crystal  symmetry  case  functional  remark  result
rutile (titania)  -  rhodium dopant on a titanium site (Rh_Ti), spin-polarized, total moment 3 μB at charge state +2 and 2 μB at charge state +1  DD-r2SCAN  depends on the cell's size; such values missed their lab check  energy of the effective phonon mode at charge +2, 1D configuration coordinate for the +2/+1 transition 28 meV; relaxation energy in charge state +1, from the equilibrium geometry of charge state +2 0.82 eV; Huang–Rhys factor in charge state +1, starting from the geometry of charge state +2 28; energy of the effective phonon mode at charge +1, 1D configuration coordinate for the +2/+1 transition 23 meV; emission FWHM at 0 K for electron capture in charge state +2 0.44 eV
monoclinic HfO2  P21/c  Ba on Hf's site next to Ta on Hf's site, net spin 1 μB at charge 0 and 0 μB at charge -1, in a metastable form at charge -1  r²SCAN  one charge is never the lowest (negative U); such values missed their lab check  energy of the effective phonon mode at charge 0, 1D configuration coordinate for the 0/-1 transition 18 meV; relaxation energy in charge state -1, from the equilibrium geometry of charge state 0 1.44 eV; Huang–Rhys factor in charge state -1, starting from the geometry of charge state 0 58; energy of the effective phonon mode at charge -1, 1D configuration coordinate for the 0/-1 transition 21 meV; emission FWHM at 0 K for electron capture in charge state 0 0.52 eV
monoclinic zirconium oxide  P2_1/c  chlorine dopant on an oxygen site (Cl_O), O site type: 3 × Zr at mean 2.09 Å, spin polarization 1 μB at q = +2 and 0 μB at q = +1  r²SCAN  one charge is never the lowest (negative U); one charge would lose its carrier to a band; such values missed their lab check  energy of the effective phonon mode at charge +2, 1D configuration coordinate for the +2/+1 transition 23 meV; relaxation energy in charge state +1, from the equilibrium geometry of charge state +2 1.02 eV; Huang–Rhys factor in charge state +1, starting from the geometry of charge state +2 27; energy of the effective phonon mode at charge +1, 1D configuration coordinate for the +2/+1 transition 31 meV; emission FWHM at 0 K for electron capture in charge state +2 0.54 eV
bixbyite In2O3  Ia-3  Ca on In's site, on the In site with 6 O neighbours at a mean 2.18 Å, net spin 1 μB at charge 0 and 0 μB at charge -1  DD-r2SCAN  the same atoms are lower as another defect; such values missed their lab check  energy of the effective phonon mode at charge 0, 1D configuration coordinate for the 0/-1 transition 25 meV; relaxation energy in charge state -1, from the equilibrium geometry of charge state 0 1.37 eV; Huang–Rhys factor in charge state -1, starting from the geometry of charge state 0 39; energy of the effective phonon mode at charge -1, 1D configuration coordinate for the 0/-1 transition 32 meV; emission FWHM at 0 K for electron capture in charge state 0 0.52 eV
IGZO  P2/m  silicon dopant on a gallium site complexed with an indium vacancy (Si_Ga–V_In), ordered cation arrangement, In site with 6 O at 2.19 Å on average, magnetization 1 μB in charge state +1, 2 μB in charge state 0, metastable geometry in both charge states +1 and 0  DD-r2SCAN  the same atoms are lower as another defect; may be a broken-symmetry spin state; one charge is never the lowest (negative U); such values missed their lab check  energy of the effective phonon mode at charge +1, 1D configuration coordinate for the +1/0 transition 21 meV; relaxation energy in charge state 0, from the equilibrium geometry of charge state +1 1.01 eV; Huang–Rhys factor in charge state 0, starting from the geometry of charge state +1 31; energy of the effective phonon mode at charge 0, 1D configuration coordinate for the +1/0 transition 28 meV; emission FWHM at 0 K for electron capture in charge state +1 0.47 eV
zircon-type hafnium orthosilicate  -  iron dopant on a hafnium site (Fe_Hf), spin-polarized, total moment 6 μB at charge state 0 and 5 μB at charge state -1  r²SCAN  the spin is unsure; such values missed their lab check  energy of the effective phonon mode at charge 0, 1D configuration coordinate for the 0/-1 transition 31 meV; relaxation energy in charge state -1, from the equilibrium geometry of charge state 0 0.35 eV; Huang–Rhys factor in charge state -1, starting from the geometry of charge state 0 4.5; energy of the effective phonon mode at charge -1, 1D configuration coordinate for the 0/-1 transition 38 meV; emission FWHM at 0 K for electron capture in charge state 0 0.42 eV